orthorhombic BaSrAu2Sn in Imm2, orthorhombic, Imm2-type order, 47% pairs of dissimilar atoms; r2SCAN meta-GGA; mass density: 8.472 g/cc; average nearest-neighbor distance: 3.056 angstrom; unit cell dimension a: 6.418 angstrom; b-axis lattice constant: 14.38 angstrom; cell parameter along the c axis: 9.402 angstrom